DFT results

Within r²SCAN, paulmooreite (Pb2As2O5) is found to have an RMS atomic displacement (O, a axis, 298 K) of 0.132 Å, an rms displacement of O along the b axis at 298 K of 0.131 Å and a r.m.s. amplitude of thermal vibration of O along the c-axis at T = 298 K of 0.131 Å.
NiCu7 (space group Fm-3m) was studied in r²SCAN, where its electron-phonon interaction constant λel-ph equals 0.09, its relative contribution of the three lowest phonon branches to λ equals 19 %, its superconducting critical temperature Tc equals 0.00 K, its Tc (anisotropic) equals 0.00 K, its renormalized Sommerfeld coefficient γ0(1 + λep) equals 6.1 mJ/(K² mol of formula units) and its electronic density of states N(EF) for both spin directions equals 0.30 per eV per atom.
Within r²SCAN, LaTaO4 (lanthanum orthotantalate) (space group P2/c) is found to have a Fröhlich polaron constant α of conduction electrons of 3.30, a conduction-band polaron binding energy of 235 meV, a polaron mass for electrons of 3.7 mₑ, a hole Fröhlich parameter αh of 3.58, a binding energy E_pol of a hole polaron of 256 meV and a hole effective mass including the polaron correction of 4.8 mₑ.
Mn3PtS8 (space group R-3m) was studied in r2SCAN+rVV10, where its average on-site force constant of Mn equals 198 N/m, its average on-site force constant of Pt equals 322 N/m and its average on-site force constant of S equals 145 N/m.
Within r2SCAN with spin–orbit coupling, ZrRu3C (space group Pm-3m) (remark: The undoped crystal's own electrons and holes change the coefficient by 10 μV/K or more up to 10²¹ per cm³ at 300 K, up to 10²¹ at 600 K and up to 10²¹ at 900 K, and the second set's often at heavier doping and lower temperature too. Those values hang on the overlap, and on giving electrons and holes the same relaxation time. r2SCAN can close a real gap. HSE06 gives these bands no gap) is found to have a Seebeck coefficient S of the undoped material at 300 K of 0 μV/K, a Seebeck coefficient S of the undoped material at 600 K of 1 μV/K and a Seebeck coefficient S of the undoped material at 900 K of 2 μV/K.
SrMg2Bi2 (space group P-3m1) (at 300 K) was studied in r2SCAN+rVV10, where its phonon thermal conductivity equals 5.7 W/(m·K), its isotopically pure lattice thermal conductivity equals 5.7 W/(m·K), its κph with boundary scattering for 100 nm grains equals 3.6 W/(m·K), its phonon thermal diffusivity Dph equals 4.5 mm²/s, its CV equals 1.26 MJ/(m³ K) and its anharmonic phonon linewidth as a percentage of phonon frequency (weighted by heat capacity) equals 0.89.
Within r2SCAN+rVV10 and r2SCAN, ZnIn2Te4 (space group I-42m) (remark: signs depend on the cell's orientation) is found to have a piezoelectric constant d14 of -5.8 pC/N and a piezoelectric constant d36 of -7.2 pC/N.
Ca2LaInTe4 (space group P2/m) (at 300 K) was studied in r2SCAN+rVV10, where its Λ_median of heat-carrying phonons equals 23 nm, its median vg of heat-carrying phonons equals 1.5 km s⁻¹ and its κ-weighted median phonon relaxation time equals 12 ps.